| compound | symmetry | case | method | remark | result |
|---|---|---|---|---|---|
| alpha-quartz silica | - | P_Si–Hf_Si pair, charge 0, spin 1/2, about C1 symmetry, nucleus: Si with 4 O at 1.61 to 1.62 Å, 3.04 Å from the atom with the most spin | r2SCAN on HSE06 geometries | this charge is never the stable one; the isotropic part lacks core polarization | isotropic ²⁹Si hyperfine coupling a -36.3 MHz; axial ²⁹Si hyperfine coupling b (A∥ = a + 2b) -3.21 MHz |
| Ir(111), with a quarter layer of O in fcc hollows (2×2) | - | C atom (in C2H6ClSi; bonded to 3 H and Si; one of 2 alike) of reacted SiMe2Cl2 (split into C2H6ClSi (on Ir and O) and Cl (on Ir)), coverage 0.98 per nm² | PBEsol ΔSCF on r2SCAN+rVV10 geometries | its lab check passed, but had no case like this; other products may be lower | core-level C 1s binding energy (from the Fermi level, calibrated to one measured line) 283.66 eV |
| indium arsenide | F-43m | constant hydrostatic P = 4 GPa, tension ∥ [111], other σij relaxed, σ and ε referenced to the state under P alone | r²SCAN | - | transverse strain (perpendicular to the load and to [1-10], at 25% tensile strain) -3.2 % |
| ordered Hf0.5Zr0.5O2 | Pc | V_O–Ga_Hf pair, polar orthorhombic phase, Hf and Zr in alternate (001) planes, charge +2, spin 1/2, on the O site with 2 Hf and 1 Zr at a mean 2.11 Å, about C1 symmetry, nucleus: Zr with 7 O at 2.02 to 2.32 Å, 2.32 Å from the atom with the most spin | r2SCAN on HSE06 geometries | the isotropic part lacks core polarization; in a test radical the isotropic part was over 25% off the all-electron value | axial ⁹¹Zr hyperfine coupling b (A∥ = a + 2b) 0.50 MHz |